Computed values

Ga2Ni4TiSc in P-6m2, neutral vacancy on the Sc sublattice (VSc), supercell of 32 atoms / r²SCAN / mean outward shift of the defect site's first shell of neighbours: -0.022 Å / largest shift of a host atom: 0.060 Å
Y8BTe4S3 in R-3m, neutral vacancy on the Te sublattice (VTe) (site 1 of 2), supercell of 32 atoms / r²SCAN / mean outward shift of the defect site's first shell of neighbours: -0.002 Å / largest shift of a host atom: 0.043 Å
ZnMg11Ba in P-1, neutral vacancy on the Mg sublattice (VMg) (next to 2 Ba, 9 Mg and 1 Zn), supercell of 26 atoms / r²SCAN / mean outward shift of the defect site's first shell of neighbours: 0.000 Å / largest shift of a host atom: 0.142 Å
HfTiCN in P4/mmm, neutral vacancy on the Ti sublattice (VTi), supercell of 32 atoms / r²SCAN / mean outward shift of the defect site's first shell of neighbours: 0.120 Å / largest shift of a host atom: 0.153 Å
AgAu4 in I4/mmm, neutral vacancy on the Au sublattice (VAu) (next to 12 Au), supercell of 25 atoms / r²SCAN / mean outward shift of the defect site's first shell of neighbours: -0.054 Å / largest shift of a host atom: 0.069 Å
Sn2Rh3Y in P6mm, neutral Rh-on-Sn antisite (RhSn), supercell of 36 atoms / r²SCAN / mean outward shift of the defect site's first shell of neighbours: 0.028 Å / largest shift of a host atom: 0.222 Å
Hg6SSe5 in Cm, neutral Hg vacancy (site 2 of 6), 24-atom cell / GGA-PBEsol / mean outward shift of the defect site's first shell of neighbours: -0.216 Å / largest shift of a host atom: 0.234 Å
MoSnIn2O8 in Cmmm, neutral Sn-on-In antisite (SnIn), supercell of 24 atoms / r²SCAN / mean outward shift of the defect site's first shell of neighbours: -0.071 Å / largest shift of a host atom: 0.081 Å
SnCu4Mn in Cm, neutral vacancy on the Sn sublattice (VSn), supercell of 36 atoms / GGA-PBEsol / mean outward shift of the defect site's first shell of neighbours: -0.077 Å / largest shift of a host atom: 0.268 Å
Zr2Hf3S9Se in P3m1, neutral vacancy on the S sublattice (VS) (site 5 of 9), supercell of 45 atoms / r2SCAN+D3(BJ) / mean outward shift of the defect site's first shell of neighbours: 0.343 Å / largest shift of a host atom: 0.358 Å
AlWNbC in P-3m1, neutral vacancy on the C sublattice (VC) (next to 6 W), supercell of 32 atoms / r²SCAN / mean outward shift of the defect site's first shell of neighbours: -0.131 Å / largest shift of a host atom: 0.131 Å
Al3Ga5N4P4 in R3m, neutral vacancy on the P sublattice (VP) (next to 1 Al and 3 Ga), supercell of 48 atoms / r²SCAN / mean outward shift of the defect site's first shell of neighbours: -0.421 Å / largest shift of a host atom: 1.257 Å
Al4TaHf in F-43m, neutral Al-on-Hf antisite (AlHf), supercell of 48 atoms / r²SCAN / mean outward shift of the defect site's first shell of neighbours: 0.009 Å / largest shift of a host atom: 0.014 Å
RbIO2F2 in Pca21, neutral O vacancy (2-fold site), 24-atom cell / HSE06 / mean outward shift of the defect site's first shell of neighbours: -0.184 Å / largest shift of a host atom: 0.471 Å
ZnCd2S2Se in Cm, neutral vacancy on the S sublattice (VS) (next to 4 Cd), supercell of 24 atoms / HSE06 / mean outward shift of the defect site's first shell of neighbours: -0.249 Å / largest shift of a host atom: 0.597 Å
Al5GaP6 in R3, neutral vacancy on the Al sublattice (VAl) (site 2 of 3), supercell of 48 atoms / HSE06 / mean outward shift of the defect site's first shell of neighbours: -0.003 Å / largest shift of a host atom: 0.032 Å
Ga2In3Y3N8 in Pm, neutral Y-on-In antisite (YIn) (site 1 of 3), supercell of 32 atoms / r²SCAN / mean outward shift of the defect site's first shell of neighbours: 0.055 Å / largest shift of a host atom: 0.117 Å
CuAu4Sr2Si3 in P-4m2, neutral vacancy on the Au sublattice (VAu) (site 2 of 3), supercell of 30 atoms / r²SCAN / mean outward shift of the defect site's first shell of neighbours: 0.057 Å / largest shift of a host atom: 0.193 Å
Pd6LuNaO8 in Pm-3, neutral Na-on-Pd antisite (NaPd), supercell of 32 atoms / r²SCAN / mean outward shift of the defect site's first shell of neighbours: 0.105 Å / largest shift of a host atom: 0.108 Å
AlIn2PAs2 in P3m1, neutral vacancy on the P sublattice (VP) (next to 3 Al and 1 In), supercell of 48 atoms / r²SCAN / mean outward shift of the defect site's first shell of neighbours: -0.110 Å / largest shift of a host atom: 0.870 Å
LiYW2O8 in P2/c, neutral O vacancy (site 4 of 4), 48-atom cell / r²SCAN / mean outward shift of the defect site's first shell of neighbours: 0.197 Å / largest shift of a host atom: 0.583 Å
CrCuO2 in Cmcm, neutral vacancy on the Cu sublattice (VCu), supercell of 32 atoms / GGA-PBEsol / mean outward shift of the defect site's first shell of neighbours: 0.062 Å / largest shift of a host atom: 0.065 Å
In6P3AsSb2 in Pm, neutral vacancy on the In sublattice (VIn) (site 4 of 6), supercell of 24 atoms / r²SCAN / mean outward shift of the defect site's first shell of neighbours: -0.264 Å / largest shift of a host atom: 0.707 Å
MnLiPO5 in P-1, neutral vacancy on the Mn sublattice (VMn) (site 2 of 2), supercell of 32 atoms / HSE06 (remark: doubtful) / mean outward shift of the defect site's first shell of neighbours: 0.179 Å / largest shift of a host atom: 1.479 Å
ZnPd4Sc5 in P4/mmm, neutral Sc-on-Zn antisite (ScZn), supercell of 40 atoms / r²SCAN / mean outward shift of the defect site's first shell of neighbours: 0.118 Å / largest shift of a host atom: 0.216 Å
Mo2GaB in P63/mmc, neutral Mo vacancy, 32-atom cell / r²SCAN / mean outward shift of the defect site's first shell of neighbours: -0.221 Å / largest shift of a host atom: 0.222 Å
In4CuAu in P4/mmm, neutral Au-on-Cu antisite (AuCu), supercell of 24 atoms / r²SCAN / mean outward shift of the defect site's first shell of neighbours: 0.083 Å / largest shift of a host atom: 0.083 Å
Hf2PbBaO6 in Amm2, neutral vacancy on the Hf sublattice (VHf), supercell of 40 atoms / r²SCAN / mean outward shift of the defect site's first shell of neighbours: 0.116 Å / largest shift of a host atom: 1.089 Å
VNbO5 in P4/nmm, neutral vacancy on the O sublattice (v_O) (next to 1 Nb), supercell of 28 atoms / r²SCAN / mean outward shift of the defect site's first shell of neighbours: 0.397 Å / largest shift of a host atom: 0.397 Å
Fe2MnTi3 in P4/mmm, neutral vacancy on the Ti sublattice (VTi) (next to 8 Fe), supercell of 24 atoms / GGA-PBEsol / mean outward shift of the defect site's first shell of neighbours: 0.013 Å / largest shift of a host atom: 0.142 Å
W3V2CN4 in P3m1, neutral vacancy on the C sublattice (v_C), supercell of 40 atoms / r²SCAN / mean outward shift of the defect site's first shell of neighbours: 0.021 Å / largest shift of a host atom: 0.112 Å
Ni3PdZr3As4 in Pm, neutral vacancy on the As sublattice (VAs) (next to 2 Ni, 2 Pd and 3 Zr), supercell of 33 atoms / r²SCAN / mean outward shift of the defect site's first shell of neighbours: -0.067 Å / largest shift of a host atom: 0.462 Å